[GW (G0W0@PBE)] cubic BTO (space group Pm-3m), +3% strain applied along the [111] axis: calculated VBM–CBM gap = 3.0 eV; vs experimental value: unstrained BaTiO3 (Pm-3m): band gap 3.41 eV (thermal gap from high-temperature equilibrium conductivity (above 600 C), conductivity minimum vs PO2)
[GGA-PBEsol] SnGe3O8 (space group C2/m), -0.5% strain applied along the [001] axis: calculated VBM–CBM gap = 1.6 eV
[GGA-PBEsol] PtIr2Al6 (space group Pmmm), (001) biaxial strain, ε = +0.5%: calculated VBM–CBM gap = 0.0 eV
[PBE+D3(BJ)] In4AlGaSe3S3 (space group Cm): calculated VBM–CBM gap = 1.3 eV
[HSE06@PBE] AlB7N8 (space group P-6m2), at 1 gigapascals: calculated VBM–CBM gap = 4.0 eV
[r²SCAN] HfMo2N3 (space group C2/m), -0.8% uniaxial strain along [010]: calculated VBM–CBM gap = 0.0 eV
[RPBE] NbO2 (space group I41/amd), -1.5% biaxial strain in the (001) plane, other dimensions held: calculated VBM–CBM gap = 0.0 eV; vs experimental value: unstrained NbO2 (I41/a): band gap 0.88 eV
[PBE0@PBE] BaH2 (space group Fm-3m): calculated VBM–CBM gap = 2.8 eV